Relaxed structures from a DFT study of Si at the Σ11 (113)[1-10] symmetric tilt grain boundary in bcc W

They can include metastable forms and reference structures, such as a clean host or a free molecule. Learned potentials proposed many of the starting structures, and made any amorphous part.

A periodic cell (SiW167), relaxed in r2SCAN with the first 21 atoms held:
168
Lattice="6.7224 7.4319 0 -6.7224 7.4319 0 0 0 27.399" pbc="T T T"
W -1.12 1.728 0.201
W -3.361 9.16 0.201
W 1.12 9.16 0.201
W -3.361 6.436 1.223
W 1.12 6.436 1.223
W 5.602 6.436 1.223
W -3.361 3.715 1.437
W 1.12 3.715 1.437
W -1.12 11.147 1.437
W 1.12 3.668 25.863
W -1.12 11.1 25.863
W 3.361 11.1 25.863
W -3.361 6.423 26.009
W 1.12 6.423 26.009
W 5.602 6.423 26.009
W -5.602 7.181 27.308
W -1.12 7.181 27.308
W 3.361 7.181 27.308
W -1.12 4.409 27.354
W 3.361 4.409 27.354
W 1.12 11.841 27.354
W -5.602 8.533 2.074
W -1.121 8.532 2.074
W 3.361 8.533 2.073
W -1.122 5.734 2.527
W 3.36 5.734 2.528
W 1.12 13.167 2.527
W -1.122 3.063 2.879
W -3.362 10.495 2.879
W 1.12 10.495 2.879
W -3.361 7.817 3.462
W 1.119 7.817 3.46
W 5.602 7.817 3.46
W -3.363 5.064 3.935
W 1.119 5.062 3.935
W -1.121 12.494 3.935
W 1.119 2.404 4.381
W -1.122 9.836 4.381
W 3.361 9.837 4.382
W -5.603 7.118 4.888
W -1.121 7.118 4.889
W 3.36 7.118 4.886
W -1.122 4.413 5.348
W 3.36 4.411 5.349
W 1.119 11.845 5.349
W -1.121 1.735 5.824
W -3.362 9.165 5.824
W 1.119 9.166 5.824
W -3.362 6.454 6.303
W 1.119 6.454 6.297
W 5.601 6.454 6.297
W 1.12 3.749 6.79
W -3.363 3.756 6.791
W -1.123 11.181 6.79
W -5.602 8.485 7.268
W -1.122 8.485 7.267
W 3.36 8.486 7.266
W 3.36 5.768 7.745
W -1.124 5.769 7.754
W 1.121 13.201 7.754
W -1.121 3.093 8.226
W -3.362 10.518 8.237
W 1.12 10.524 8.227
W -3.363 7.822 8.681
W 1.116 7.823 8.676
W 5.604 7.823 8.676
W -3.363 5.105 9.198
W 1.119 5.098 9.18
W -1.123 12.529 9.18
W 3.361 9.889 9.645
W 1.121 2.444 9.656
W -1.122 9.876 9.656
W -5.598 7.11 10.09
W -1.129 7.11 10.09
W 3.36 7.117 10.084
W -1.119 4.449 10.735
W 3.36 4.439 10.726
W 1.117 11.881 10.734
W -1.116 1.77 11.04
W 1.114 9.202 11.041
W -3.362 9.189 11.066
W -3.363 6.419 11.536
W 1.129 6.386 11.453
W 5.591 6.386 11.452
W -3.362 3.802 12.165
W 1.119 3.787 12.17
W -1.121 11.219 12.17
W -5.582 8.439 12.329
W -1.142 8.438 12.328
W 3.36 8.469 12.312
W 1.119 7.72 13.607
W 5.601 7.719 13.606
Si -3.362 7.818 13.613
W -3.361 10.463 13.648
W -1.123 3.052 13.652
W 1.124 10.484 13.652
W 3.361 5.704 13.844
W -1.251 5.771 13.915
W 1.254 13.204 13.914
W -5.586 8.424 14.909
W -1.139 8.424 14.909
W 3.361 8.441 14.918
W -3.361 3.721 15.133
W 1.118 3.741 15.117
W -1.117 11.174 15.118
W -3.362 6.357 15.677
W 1.119 6.346 15.756
W 5.603 6.346 15.758
W -1.116 1.71 16.217
W -3.362 9.128 16.183
W 1.115 9.142 16.217
W -1.121 4.382 16.562
W 3.361 4.384 16.564
W 1.121 11.814 16.563
W -5.597 7.055 17.143
W -1.128 7.055 17.143
W 3.36 7.058 17.144
W 1.12 2.383 17.609
W -1.12 9.815 17.609
W 3.361 9.816 17.624
W -3.362 5.04 18.061
W 1.12 5.04 18.064
W -1.122 12.472 18.063
W -3.362 7.76 18.562
W 1.116 7.759 18.569
W 5.605 7.76 18.569
W -1.121 3.034 19.031
W -3.361 10.461 19.015
W 1.12 10.466 19.031
W -1.123 5.714 19.499
W 3.36 5.713 19.503
W 1.121 13.146 19.499
W -5.602 8.426 19.977
W -1.123 8.426 19.978
W 3.36 8.425 19.98
W 1.121 3.696 20.465
W -1.122 11.128 20.466
W 3.361 11.131 20.47
W -3.362 6.394 20.944
W 1.119 6.393 20.947
W 5.603 6.393 20.947
W -1.12 1.679 21.427
W -3.361 9.111 21.426
W 1.12 9.112 21.427
W -1.121 4.357 21.908
W 3.361 4.355 21.906
W 1.12 11.789 21.908
W -5.602 7.057 22.356
W -1.121 7.056 22.356
W 3.361 7.057 22.358
W 1.122 2.347 22.865
W -1.121 9.78 22.865
W 3.362 9.78 22.866
W -3.363 5.001 23.329
W 1.119 5 23.33
W -1.122 12.432 23.33
W -3.361 7.763 23.766
W 1.12 7.764 23.769
W 5.603 7.764 23.768
W -1.121 3.009 24.415
W -3.362 10.441 24.416
W 1.12 10.441 24.416
W -1.12 5.681 24.731
W 3.362 5.681 24.73
W 1.12 13.113 24.731
W -5.603 8.496 25.141
W -1.122 8.496 25.141
W 3.36 8.496 25.142

A periodic cell (SiW168), relaxed in r2SCAN with the first 21 atoms held:
169
Lattice="6.7224 7.4319 0 -6.7224 7.4319 0 0 0 27.399" pbc="T T T"
W -1.12 1.728 0.201
W -3.361 9.16 0.201
W 1.12 9.16 0.201
W -3.361 6.436 1.223
W 1.12 6.436 1.223
W 5.602 6.436 1.223
W -3.361 3.715 1.437
W 1.12 3.715 1.437
W -1.12 11.147 1.437
W 1.12 3.668 25.863
W -1.12 11.1 25.863
W 3.361 11.1 25.863
W -3.361 6.423 26.009
W 1.12 6.423 26.009
W 5.602 6.423 26.009
W -5.602 7.181 27.308
W -1.12 7.181 27.308
W 3.361 7.181 27.308
W -1.12 4.409 27.354
W 3.361 4.409 27.354
W 1.12 11.841 27.354
W -5.602 8.532 2.063
W -1.12 8.533 2.062
W 3.361 8.533 2.063
W -1.121 5.731 2.516
W 3.361 5.732 2.516
W 1.12 13.164 2.516
W -1.121 3.06 2.864
W -3.362 10.492 2.865
W 1.12 10.491 2.867
W -3.361 7.815 3.446
W 1.12 7.815 3.446
W 5.601 7.815 3.447
W -3.362 5.058 3.918
W 1.119 5.058 3.918
W -1.122 12.49 3.917
W 1.119 2.4 4.36
W -1.121 9.831 4.364
W 3.36 9.832 4.363
W -5.603 7.111 4.864
W -1.12 7.113 4.863
W 3.36 7.113 4.865
W -1.122 4.405 5.326
W 3.36 4.406 5.322
W 1.12 11.837 5.323
W -1.123 1.729 5.795
W -3.362 9.159 5.794
W 1.12 9.16 5.8
W -3.361 6.445 6.269
W 1.119 6.448 6.268
W 5.6 6.446 6.27
W -3.363 3.744 6.763
W 1.119 3.742 6.757
W -1.121 11.177 6.759
W -5.604 8.474 7.228
W -1.119 8.475 7.239
W 3.358 8.479 7.238
W -1.122 5.761 7.712
W 3.359 5.761 7.712
W 1.118 13.19 7.714
W -1.125 3.081 8.198
W -3.354 10.51 8.184
W 1.118 10.516 8.193
W -3.359 7.808 8.636
W 1.113 7.812 8.641
W 5.598 7.814 8.64
W -3.369 5.087 9.148
W 1.123 5.083 9.126
W -1.118 12.527 9.152
W 1.125 2.405 9.583
W -1.116 9.871 9.606
W 3.351 9.861 9.616
W -5.606 7.107 10.044
W -1.125 7.1 10.063
W 3.357 7.111 10.053
W -1.124 4.413 10.653
W 3.385 4.422 10.658
W 1.109 11.873 10.694
W -1.127 1.744 11.02
W -3.355 9.181 10.996
W 1.114 9.207 11.004
W -3.391 6.4 11.43
W 1.144 6.402 11.396
W 5.582 6.385 11.428
W 1.174 3.673 11.993
W -3.365 3.775 12.116
W -1.118 11.222 12.152
W -5.618 8.413 12.295
W -1.13 8.498 12.293
W 3.344 8.452 12.311
W -1.099 3.014 13.636
Si 0.648 5.352 13.629
W -1.842 5.699 13.628
W 5.584 7.7 13.61
W -3.362 7.802 13.615
W 1.086 7.789 13.622
W -3.322 10.466 13.653
W 1.112 10.49 13.655
W 3.345 5.682 13.892
W 1.156 13.153 13.958
W -5.618 8.426 14.928
W 3.35 8.458 14.924
W -1.13 8.471 14.959
W -1.118 11.171 15.146
W -3.348 3.743 15.162
W 1.161 3.661 15.275
W -3.38 6.382 15.809
W 5.593 6.358 15.786
W 1.131 6.394 15.862
W -1.123 1.71 16.236
W -3.36 9.147 16.259
W 1.117 9.173 16.253
W -1.122 4.39 16.62
W 3.377 4.39 16.608
W 1.119 11.829 16.592
W -5.605 7.072 17.183
W -1.125 7.068 17.193
W 3.361 7.076 17.179
W 3.357 9.818 17.648
W 1.125 2.369 17.671
W -1.118 9.827 17.66
W -3.366 5.046 18.103
W 1.123 5.044 18.127
W -1.117 12.488 18.091
W -3.364 7.768 18.617
W 1.119 7.773 18.616
W 5.603 7.769 18.604
W -1.122 3.039 19.058
W -3.355 10.472 19.072
W 1.12 10.478 19.063
W -1.122 5.722 19.547
W 3.362 5.72 19.536
W 1.119 13.149 19.535
W -5.606 8.429 20.016
W -1.119 8.433 20.012
W 3.363 8.434 20.008
W 1.12 3.701 20.501
W -1.12 11.137 20.498
W 3.361 11.135 20.495
W -3.362 6.4 20.979
W 1.121 6.402 20.981
W 5.602 6.399 20.974
W -1.122 1.687 21.456
W -3.36 9.119 21.458
W 1.122 9.12 21.455
W -1.121 4.359 21.932
W 3.362 4.363 21.935
W 1.12 11.794 21.933
W -5.603 7.062 22.38
W -1.12 7.063 22.384
W 3.361 7.063 22.379
W 1.121 2.353 22.887
W -1.12 9.786 22.885
W 3.361 9.786 22.884
W -3.363 5.003 23.347
W 1.119 5.003 23.348
W -1.122 12.436 23.348
W -3.361 7.771 23.787
W 1.12 7.771 23.786
W 5.601 7.77 23.785
W -1.121 3.012 24.431
W -3.361 10.444 24.43
W 1.12 10.444 24.431
W -1.121 5.683 24.742
W 3.362 5.684 24.743
W 1.121 13.115 24.743
W -5.604 8.499 25.154
W -1.122 8.501 25.155
W 3.359 8.5 25.154

A periodic cell (SiW167), relaxed in r2SCAN with the first 21 atoms held:
168
Lattice="6.7224 7.4319 0 -6.7224 7.4319 0 0 0 27.399" pbc="T T T"
W -1.12 1.728 0.201
W -3.361 9.16 0.201
W 1.12 9.16 0.201
W -3.361 6.436 1.223
W 1.12 6.436 1.223
W 5.602 6.436 1.223
W -3.361 3.715 1.437
W 1.12 3.715 1.437
W -1.12 11.147 1.437
W 1.12 3.668 25.863
W -1.12 11.1 25.863
W 3.361 11.1 25.863
W -3.361 6.423 26.009
W 1.12 6.423 26.009
W 5.602 6.423 26.009
W -5.602 7.181 27.308
W -1.12 7.181 27.308
W 3.361 7.181 27.308
W -1.12 4.409 27.354
W 3.361 4.409 27.354
W 1.12 11.841 27.354
W -5.602 8.525 2.078
W -1.12 8.526 2.075
W 3.361 8.526 2.075
W -1.121 5.726 2.528
W 3.36 5.726 2.528
W 1.119 13.16 2.523
W -1.121 3.053 2.879
W -3.362 10.484 2.879
W 1.12 10.486 2.877
W -3.362 7.804 3.465
W 1.12 7.805 3.462
W 5.602 7.805 3.464
W -3.362 5.049 3.934
W 1.12 5.047 3.939
W -1.122 12.481 3.934
W 1.12 2.389 4.382
W -1.123 9.82 4.382
W 3.362 9.82 4.381
W -5.603 7.101 4.892
W -1.121 7.1 4.887
W 3.361 7.1 4.887
W -1.12 4.392 5.35
W 3.359 4.392 5.349
W 1.119 11.826 5.34
W -1.12 1.714 5.828
W -3.363 9.146 5.828
W 1.12 9.144 5.823
W -3.363 6.43 6.299
W 1.12 6.431 6.298
W 5.602 6.431 6.299
W -3.36 3.73 6.789
W 1.119 3.717 6.811
W -1.123 11.162 6.789
W -5.603 8.461 7.265
W -1.124 8.459 7.268
W 3.363 8.459 7.268
W -1.12 5.741 7.749
W 3.358 5.741 7.749
W 1.12 13.171 7.744
W -1.116 3.062 8.233
W -3.367 10.494 8.232
W 1.12 10.498 8.218
W -3.364 7.794 8.681
W 1.119 7.787 8.677
W 5.603 7.793 8.682
W -3.354 5.067 9.183
W 1.119 5.066 9.185
W -1.13 12.499 9.182
W -1.124 9.847 9.636
W 3.365 9.847 9.635
W 1.121 2.386 9.729
W -5.603 7.064 10.066
W -1.12 7.078 10.089
W 3.359 7.077 10.089
W -1.127 4.412 10.734
W 3.366 4.412 10.735
W 1.12 11.829 10.711
W 1.121 9.17 11.029
W -1.123 1.728 11.057
W -3.358 9.161 11.056
W 1.119 6.337 11.478
W -3.382 6.364 11.47
W 5.621 6.364 11.47
W -3.368 3.755 12.15
W 1.12 3.769 12.185
Si -5.602 8.338 12.241
W -1.113 11.187 12.15
W -1.11 8.44 12.308
W 3.351 8.441 12.308
W 1.121 7.708 13.616
W -3.391 7.765 13.585
W 5.634 7.767 13.585
W 1.121 10.475 13.637
W -1.148 3.097 13.653
W -3.332 10.526 13.652
W 1.119 13.128 13.678
W -1.141 5.768 13.899
W 3.384 5.768 13.899
W -5.601 8.518 14.812
W -1.133 8.477 14.912
W 3.374 8.477 14.911
W -3.366 3.772 15.116
W 1.121 3.792 15.129
W -1.113 11.204 15.117
W -3.367 6.392 15.728
W 5.607 6.392 15.727
W 1.12 6.396 15.783
W -1.111 1.753 16.201
W -3.37 9.185 16.201
W 1.121 9.179 16.22
W 1.12 11.86 16.546
W -1.122 4.425 16.564
W 3.363 4.425 16.564
W -5.602 7.106 17.107
W -1.13 7.096 17.145
W 3.37 7.096 17.145
W 1.121 2.416 17.594
W -1.123 9.851 17.612
W 3.364 9.851 17.611
W -3.367 5.078 18.053
W 1.12 5.078 18.069
W -1.116 12.51 18.053
W -3.366 7.794 18.559
W 1.12 7.798 18.577
W 5.607 7.794 18.559
W -1.119 3.066 19.026
W -3.363 10.498 19.026
W 1.12 10.499 19.032
W -1.123 5.743 19.503
W 3.363 5.743 19.503
W 1.12 13.177 19.495
W -5.603 8.452 19.97
W -1.123 8.454 19.978
W 3.363 8.453 19.978
W -3.362 3.723 20.465
W 1.121 3.72 20.465
W -1.12 11.156 20.465
W -3.363 6.419 20.943
W 1.12 6.419 20.948
W 5.604 6.419 20.944
W -1.119 1.702 21.427
W -3.362 9.134 21.427
W 1.121 9.137 21.43
W -1.12 4.377 21.907
W 3.361 4.378 21.907
W 1.12 11.811 21.905
W -5.602 7.077 22.353
W -1.121 7.077 22.357
W 3.362 7.077 22.356
W 1.121 2.364 22.865
W -1.12 9.797 22.865
W 3.363 9.797 22.865
W -3.363 5.016 23.327
W 1.119 5.015 23.328
W -1.121 12.447 23.327
W -3.362 7.777 23.769
W 1.121 7.777 23.771
W 5.603 7.777 23.769
W -1.121 3.019 24.415
W -3.362 10.451 24.417
W 1.12 10.451 24.416
W -1.121 5.689 24.73
W 3.362 5.689 24.731
W 1.121 13.122 24.729
W -5.603 8.502 25.142
W -1.122 8.503 25.143
W 3.36 8.502 25.142

A periodic cell (SiW168), relaxed in r2SCAN with the first 21 atoms held:
169
Lattice="6.7224 7.4319 0 -6.7224 7.4319 0 0 0 27.399" pbc="T T T"
W -1.12 1.728 0.201
W -3.361 9.16 0.201
W 1.12 9.16 0.201
W -3.361 6.436 1.223
W 1.12 6.436 1.223
W 5.602 6.436 1.223
W -3.361 3.715 1.437
W 1.12 3.715 1.437
W -1.12 11.147 1.437
W 1.12 3.668 25.863
W -1.12 11.1 25.863
W 3.361 11.1 25.863
W -3.361 6.423 26.009
W 1.12 6.423 26.009
W 5.602 6.423 26.009
W -5.602 7.181 27.308
W -1.12 7.181 27.308
W 3.361 7.181 27.308
W -1.12 4.409 27.354
W 3.361 4.409 27.354
W 1.12 11.841 27.354
W -5.602 8.532 2.063
W -1.12 8.534 2.063
W 3.361 8.534 2.062
W -1.122 5.732 2.515
W 3.361 5.732 2.515
W 1.119 13.165 2.516
W -1.121 3.061 2.865
W -3.362 10.493 2.865
W 1.12 10.494 2.868
W -3.361 7.817 3.446
W 1.12 7.818 3.445
W 5.601 7.816 3.446
W -3.362 5.06 3.918
W 1.119 5.06 3.918
W -1.121 12.492 3.919
W 1.12 2.401 4.359
W -1.12 9.834 4.364
W 3.36 9.835 4.364
W -5.603 7.113 4.865
W -1.121 7.116 4.864
W 3.361 7.116 4.864
W -1.122 4.408 5.323
W 3.362 4.408 5.323
W 1.12 11.842 5.325
W -1.122 1.73 5.796
W -3.361 9.162 5.796
W 1.12 9.166 5.797
W -3.362 6.448 6.271
W 5.602 6.448 6.271
W 1.12 6.453 6.263
W -3.364 3.749 6.763
W 1.12 3.744 6.755
W -1.12 11.181 6.763
W -5.603 8.474 7.229
W -1.12 8.483 7.237
W 3.36 8.483 7.237
W -1.123 5.766 7.708
W 3.362 5.766 7.709
W 1.119 13.194 7.723
W -1.127 3.082 8.187
W -3.355 10.514 8.188
W 1.12 10.526 8.198
W -3.36 7.813 8.643
W 1.12 7.826 8.629
W 5.599 7.812 8.644
W 1.119 5.09 9.106
W -3.365 5.101 9.161
W -1.118 12.533 9.161
W 1.121 2.403 9.581
W -1.115 9.878 9.615
W 3.357 9.878 9.614
W -1.118 7.114 10.048
W 3.357 7.113 10.048
W -5.603 7.103 10.058
W -1.135 4.42 10.645
W 3.375 4.42 10.646
W 1.12 11.879 10.717
W -1.126 1.747 11.006
W -3.354 9.179 11.007
W 1.121 9.23 11.006
W 1.118 6.433 11.354
W -3.343 6.387 11.451
W 5.582 6.387 11.452
W 1.12 3.669 11.945
W -3.352 3.79 12.166
W -1.129 11.222 12.166
W -5.601 8.415 12.301
W -1.122 8.478 12.295
W 3.365 8.477 12.295
Si 1.126 5.391 13.573
W -3.36 7.755 13.607
W 1.122 7.825 13.607
W 5.605 7.757 13.606
W -1.146 3.019 13.663
W -3.333 10.45 13.664
W 1.123 10.51 13.673
W -1.319 5.725 14.026
W 3.567 5.725 14.031
W 1.123 13.179 13.978
W -5.6 8.433 14.934
W -1.118 8.471 14.935
W 3.363 8.47 14.936
W -3.37 3.726 15.174
W -1.108 11.156 15.176
W 1.122 3.676 15.259
W -3.367 6.359 15.779
W 5.609 6.36 15.779
W 1.122 6.403 15.851
W -1.118 1.71 16.25
W -3.361 9.141 16.25
W 1.123 9.163 16.261
W -1.125 4.385 16.626
W 3.368 4.385 16.627
W 1.122 11.822 16.606
W -5.601 7.068 17.185
W -1.13 7.069 17.183
W 3.372 7.069 17.183
W 1.122 2.372 17.67
W -1.118 9.813 17.657
W 3.362 9.814 17.657
W -3.366 5.046 18.099
W 1.12 5.044 18.122
W -1.114 12.478 18.1
W -3.363 7.761 18.606
W 1.121 7.763 18.609
W 5.606 7.761 18.605
W -1.122 3.033 19.068
W -3.358 10.465 19.068
W 1.121 10.471 19.068
W -1.123 5.717 19.539
W 3.364 5.717 19.539
W 1.121 13.146 19.537
W -5.602 8.425 20.017
W -1.12 8.427 20.011
W 3.362 8.428 20.011
W 1.121 3.698 20.501
W -1.119 11.131 20.498
W 3.361 11.132 20.498
W -3.361 6.395 20.977
W 1.121 6.397 20.98
W 5.603 6.395 20.977
W -1.12 1.683 21.456
W -3.359 9.115 21.456
W 1.122 9.115 21.455
W -1.12 4.358 21.934
W 3.362 4.358 21.934
W 1.121 11.79 21.935
W -5.601 7.059 22.382
W -1.12 7.06 22.382
W 3.361 7.06 22.381
W 1.121 2.35 22.887
W -1.119 9.782 22.886
W 3.362 9.783 22.886
W -3.362 5.001 23.348
W 1.119 5.001 23.349
W -1.122 12.433 23.348
W -3.361 7.768 23.785
W 1.121 7.768 23.785
W 5.602 7.768 23.785
W -1.121 3.009 24.432
W -3.362 10.441 24.432
W 1.12 10.442 24.43
W -1.12 5.681 24.743
W 3.362 5.682 24.743
W 1.12 13.114 24.743
W -5.603 8.499 25.154
W -1.122 8.499 25.154
W 3.36 8.499 25.154

A periodic cell (SiW167), relaxed in r2SCAN with the first 21 atoms held:
168
Lattice="6.7224 7.4319 0 -6.7224 7.4319 0 0 0 27.399" pbc="T T T"
W -1.12 1.728 0.201
W -3.361 9.16 0.201
W 1.12 9.16 0.201
W -3.361 6.436 1.223
W 1.12 6.436 1.223
W 5.602 6.436 1.223
W -3.361 3.715 1.437
W 1.12 3.715 1.437
W -1.12 11.147 1.437
W 1.12 3.668 25.863
W -1.12 11.1 25.863
W 3.361 11.1 25.863
W -3.361 6.423 26.009
W 1.12 6.423 26.009
W 5.602 6.423 26.009
W -5.602 7.181 27.308
W -1.12 7.181 27.308
W 3.361 7.181 27.308
W -1.12 4.409 27.354
W 3.361 4.409 27.354
W 1.12 11.841 27.354
W -5.602 8.535 2.074
W -1.121 8.535 2.073
W 3.362 8.535 2.073
W -1.122 5.738 2.528
W 3.361 5.738 2.528
W 1.119 13.171 2.529
W -1.121 3.067 2.88
W -3.362 10.499 2.88
W 1.12 10.5 2.879
W -3.361 7.823 3.462
W 1.12 7.823 3.46
W 5.602 7.822 3.462
W -3.363 5.07 3.937
W 1.12 5.069 3.936
W -1.121 12.502 3.937
W 1.12 2.411 4.382
W -1.121 9.845 4.381
W 3.361 9.844 4.381
W -5.602 7.127 4.892
W -1.121 7.127 4.887
W 3.361 7.127 4.888
W -1.121 4.422 5.349
W 3.361 4.422 5.349
W 1.12 11.856 5.351
W -1.119 1.744 5.826
W -3.363 9.176 5.825
W 1.12 9.178 5.822
W -3.364 6.465 6.303
W 1.12 6.465 6.296
W 5.604 6.465 6.303
W -3.363 3.765 6.792
W 1.12 3.761 6.792
W -1.12 11.196 6.792
W -5.602 8.497 7.278
W -1.124 8.498 7.266
W 3.364 8.499 7.267
W -1.123 5.783 7.747
W 3.363 5.783 7.748
W 1.119 13.217 7.76
W -1.119 3.107 8.229
W -3.363 10.538 8.229
W 1.12 10.541 8.225
W -3.368 7.838 8.689
W 1.12 7.842 8.67
W 5.607 7.837 8.689
W -3.366 5.118 9.196
W 1.12 5.117 9.178
W -1.117 12.55 9.197
W -1.123 9.895 9.65
W 1.121 2.459 9.671
W 3.366 9.895 9.65
W -5.602 7.141 10.135
W -1.128 7.134 10.086
W 3.367 7.134 10.087
W -1.121 4.462 10.723
W 3.361 4.462 10.723
W 1.12 11.895 10.731
W 1.121 9.213 11.038
W -1.11 1.785 11.054
W -3.371 9.217 11.054
W 1.119 6.416 11.441
W -3.361 6.415 11.495
W 5.599 6.415 11.497
W -3.361 3.801 12.164
W 1.12 3.832 12.157
W -1.121 11.232 12.164
W -1.132 8.477 12.322
W 3.374 8.478 12.323
W -5.602 8.525 12.433
W -1.146 3.081 13.642
W 1.122 7.699 13.608
W -3.388 7.751 13.645
W 5.631 7.753 13.646
W -3.334 10.51 13.641
W 1.122 10.476 13.644
W -1.165 5.747 13.816
W 3.41 5.745 13.812
W 1.117 13.128 13.819
W -1.109 8.435 14.925
W 3.351 8.435 14.925
Si -5.601 8.336 15.008
W -3.37 3.724 15.132
W 1.122 3.72 15.096
W -1.11 11.156 15.132
W 1.121 6.309 15.745
W -3.385 6.339 15.76
W 5.624 6.339 15.76
W -1.124 1.693 16.198
W -3.356 9.125 16.199
W 1.121 9.132 16.226
W -1.124 4.37 16.547
W 3.366 4.37 16.547
W 1.12 11.79 16.57
W -1.118 7.037 17.14
W 3.358 7.037 17.14
W -5.603 7.025 17.177
W 1.121 2.34 17.536
W -1.123 9.8 17.623
W 3.365 9.8 17.623
W -3.354 5.023 18.066
W 1.12 5.022 18.058
W -1.129 12.455 18.067
W -3.363 7.746 18.568
W 1.12 7.739 18.565
W 5.602 7.746 18.567
W -1.116 3.018 19.022
W -3.366 10.451 19.022
W 1.12 10.453 19.038
W -1.119 5.697 19.5
W 3.359 5.697 19.499
W 1.12 13.126 19.509
W -5.603 8.414 19.98
W -1.123 8.41 19.974
W 3.362 8.41 19.975
W 1.12 3.673 20.443
W -1.123 11.117 20.467
W 3.363 11.117 20.467
W -3.361 6.38 20.947
W 1.12 6.38 20.946
W 5.602 6.381 20.947
W -1.119 1.669 21.423
W -3.362 9.101 21.423
W 1.121 9.098 21.427
W -1.119 4.344 21.905
W 3.36 4.344 21.906
W 1.12 11.777 21.917
W -5.602 7.048 22.351
W -1.121 7.047 22.356
W 3.361 7.046 22.355
W 1.121 2.34 22.863
W -1.122 9.769 22.863
W 3.364 9.769 22.863
W -3.362 4.992 23.33
W 1.119 4.99 23.324
W -1.122 12.423 23.331
W -3.362 7.756 23.765
W 1.12 7.757 23.767
W 5.602 7.756 23.765
W -1.121 3.003 24.416
W -3.362 10.434 24.416
W 1.12 10.435 24.417
W -1.119 5.676 24.73
W 3.361 5.676 24.73
W 1.121 13.109 24.735
W -5.603 8.492 25.138
W -1.121 8.492 25.141
W 3.36 8.492 25.141

A periodic cell (SiW167), relaxed in r2SCAN with the first 21 atoms held:
168
Lattice="6.7224 7.4319 0 -6.7224 7.4319 0 0 0 27.399" pbc="T T T"
W -1.12 1.728 0.201
W -3.361 9.16 0.201
W 1.12 9.16 0.201
W -3.361 6.436 1.223
W 1.12 6.436 1.223
W 5.602 6.436 1.223
W -3.361 3.715 1.437
W 1.12 3.715 1.437
W -1.12 11.147 1.437
W 1.12 3.668 25.863
W -1.12 11.1 25.863
W 3.361 11.1 25.863
W -3.361 6.423 26.009
W 1.12 6.423 26.009
W 5.602 6.423 26.009
W -5.602 7.181 27.308
W -1.12 7.181 27.308
W 3.361 7.181 27.308
W -1.12 4.409 27.354
W 3.361 4.409 27.354
W 1.12 11.841 27.354
W -5.602 8.534 2.071
W -1.12 8.535 2.069
W 3.36 8.535 2.069
W -1.121 5.737 2.526
W 3.36 5.736 2.526
W 1.12 13.168 2.525
W -1.121 3.066 2.88
W -3.362 10.498 2.879
W 1.12 10.498 2.88
W -3.362 7.821 3.458
W 1.12 7.822 3.458
W 5.601 7.821 3.458
W -3.363 5.068 3.932
W 1.119 5.068 3.934
W -1.121 12.5 3.932
W 1.12 2.41 4.372
W -1.122 9.843 4.375
W 3.36 9.843 4.375
W -5.602 7.124 4.883
W -1.123 7.125 4.881
W 3.362 7.126 4.882
W -1.12 4.418 5.346
W 3.359 4.418 5.345
W 1.119 11.851 5.346
W -1.119 1.741 5.822
W -3.364 9.173 5.822
W 1.119 9.169 5.827
W -3.363 6.461 6.294
W 1.119 6.464 6.288
W 5.602 6.461 6.295
W -3.364 3.76 6.782
W 1.119 3.76 6.784
W -1.12 11.192 6.782
W -5.603 8.501 7.257
W -1.125 8.501 7.251
W 3.364 8.502 7.25
W -1.123 5.777 7.734
W 3.361 5.777 7.733
W 1.119 13.212 7.749
W -1.118 3.104 8.226
W -3.364 10.536 8.226
W 1.12 10.534 8.22
W -3.361 7.832 8.674
W 1.119 7.825 8.685
W 5.601 7.832 8.674
W -3.368 5.106 9.178
W 1.119 5.115 9.172
W -1.115 12.538 9.178
W 1.121 2.459 9.645
W -1.125 9.898 9.643
W 3.367 9.897 9.643
W -1.139 7.129 10.042
W 3.379 7.129 10.042
W -5.603 7.129 10.084
W -1.103 4.471 10.732
W 3.343 4.472 10.731
W 1.12 11.868 10.732
W -1.123 1.784 11.038
W -3.359 9.216 11.038
W 1.12 9.188 11.032
Si 1.123 6.41 11.354
W -3.361 6.387 11.46
W 5.6 6.387 11.46
W -3.367 3.772 12.168
W 1.12 3.819 12.165
W -1.116 11.205 12.168
W -1.133 8.424 12.284
W 3.372 8.423 12.284
W -5.602 8.508 12.32
W 1.119 7.596 13.541
W -3.378 7.718 13.609
W 5.619 7.718 13.609
W 1.121 10.416 13.647
W -1.135 3.04 13.655
W -3.344 10.472 13.655
W 1.122 13.112 13.863
W -1.211 5.708 14.02
W 3.452 5.707 14.02
W -5.602 8.427 14.936
W -1.104 8.408 14.899
W 3.345 8.407 14.898
W 1.121 3.717 15.121
W -1.105 11.129 15.138
W 3.348 11.13 15.137
W -3.372 6.327 15.757
W 1.12 6.327 15.751
W 5.612 6.327 15.757
W -1.124 1.697 16.222
W -3.358 9.129 16.222
W 1.121 9.105 16.208
W -1.122 4.365 16.576
W 3.363 4.366 16.575
W 1.12 11.788 16.573
W -5.603 7.04 17.158
W -1.125 7.043 17.151
W 3.365 7.043 17.15
W 1.121 2.368 17.63
W -1.118 9.791 17.619
W 3.36 9.791 17.619
W -3.363 5.022 18.071
W 1.12 5.027 18.067
W -1.12 12.454 18.071
W -3.363 7.743 18.576
W 1.12 7.742 18.572
W 5.603 7.743 18.576
W -1.121 3.019 19.038
W 1.121 10.447 19.033
W -3.361 10.451 19.038
W -1.122 5.699 19.511
W 3.362 5.698 19.511
W 1.12 13.128 19.514
W -5.603 8.413 19.986
W -1.12 8.411 19.985
W 3.36 8.411 19.985
W 1.12 3.685 20.477
W -1.12 11.114 20.475
W 3.361 11.114 20.474
W -3.362 6.381 20.954
W 1.12 6.381 20.952
W 5.602 6.381 20.954
W -1.12 1.669 21.433
W -3.36 9.102 21.434
W 1.121 9.101 21.432
W -1.121 4.347 21.915
W 3.361 4.347 21.915
W 1.12 11.777 21.913
W -5.602 7.049 22.364
W -1.121 7.048 22.363
W 3.361 7.049 22.363
W 1.121 2.341 22.868
W -1.12 9.772 22.869
W 3.362 9.773 22.869
W -3.362 4.993 23.335
W 1.119 4.993 23.335
W -1.122 12.425 23.335
W -3.361 7.759 23.771
W 1.121 7.758 23.77
W 5.603 7.759 23.771
W -1.121 3.004 24.422
W -3.361 10.436 24.422
W 1.12 10.436 24.421
W -1.12 5.677 24.733
W 3.361 5.677 24.734
W 1.121 13.109 24.733
W -5.604 8.495 25.144
W -1.121 8.494 25.145
W 3.36 8.494 25.144
